First-principles data

Calculations on AgGeP (space group R3m) with HSE06 (remark: doubtful) yield a harmonic mean of the directional hole effective masses of 0.341 m0.
Calculations on LuHBr$_2$ (space group P6$_3$/mmc) with r²SCAN+D3(BJ) yield a C$_{13}$ of 6.58 GPa, a C$_{33}$ of 31.60 GPa, a C$_{44}$ of 6.67 GPa and a ν$_H$ of 0.246.
Calculations on LaLiAuAg (space group R3m) with HSE03 yield a cell volume per atom of 23 Å^3/atom.
Calculations on AcLuO2Se (space group C2/m) with PBEsol yield a mean clamped-ion dielectric constant of 5.742 and a directionally averaged long-wavelength refractive index of 2.396.